First-principles data

orthorhombic tungsten monoboride | DFT (r2SCAN) | particle elongation (Gibbs–Wulff construction) 1.05 | flatness of the equilibrium crystal shape 1.06 | largest {hkl} Wulff area fraction 65 % | weighted surface energy γ̄ (Wulff shape) 2.43 J m⁻² | E_form (5 nm NP) -0.155 eV per atom | sphericity Ψ of the equilibrium particle shape 0.90
NaCuTe (space group P4/nmm) | the RPA on formation and cohesion (on r²SCAN's orbitals) | formation energy E_f at the RPA level -0.66 eV per atom | E_coh (RPA) 2.82 eV per atom
BiIn₁₇Mo₃O₃₆ (space group P1) | hybrid DFT (HSE06) | volume 12.5 A^3/atom
K3As2Te4 (space group P21/c) | r²SCAN, harmonic | r2SCAN wavenumber of the lowest Γ-point optical phonon (negative when imaginary) 19 cm⁻¹ | highest zone-centre mode frequency from r²SCAN, neglecting LO–TO splitting 250 cm⁻¹ | DFT (r2SCAN) frequency of the lowest-lying period-doubling lattice mode (imaginary taken as negative) 13 cm⁻¹ | r²SCAN minimum phonon frequency (negative if imaginary, otherwise set to 0) 0 cm⁻¹ | highest r2SCAN phonon frequency 250 cm⁻¹ | r²SCAN mean phonon frequency 99 cm⁻¹
Cu₂CdGeTe₃Se (space group Cm), interstitial Ni | the study of a defect (r²SCAN+rVV10, against HSE06's band edges) | formation energy of the defect with the Fermi level at mid-gap, under growth conditions that favour it 1.77 eV | formation energy of the interstitial with the Fermi level at midgap, referenced to the pure element 1.24 eV
Ta4NbC4 (space group I4/m) | DFT (r2SCAN) | density 13.12 g/cm^3 | energy relative to competing phases 11 meV atom⁻¹ | cohesion energy 8.30 eV per atom | density of states at the Fermi level 0.34 per eV per atom
MgCdS₂ (space group P-4m2), Cu dopant on a Cd site | the study of a defect (r²SCAN, against HSE06's band edges) | formation energy of the defect with the Fermi level at mid-gap, under growth conditions that favour it 0.84 eV
fcc titanium | DFT (r2SCAN) | bulk modulus K 78 GPa [measured: Ti (hcp, P63/mmc): bulk modulus 107 GPa (polycrystal)]